Computed values

Q: What does DFT-PBEsol give for NbZr2Si2 (space group P4/mbm)?
A: The elastic tensor component C33 is 241.1 GPa, the elastic tensor component C44 is 129.4 GPa, the maximum phonon frequency at Γ (simulation cell) is 441.3 cm⁻¹, the isotropic Poisson ratio (VRH) is 0.222, the longitudinal sound velocity v_l (polycrystalline) is 6.995 km s⁻¹ and the polycrystalline shear wave velocity is 4.184 km s⁻¹.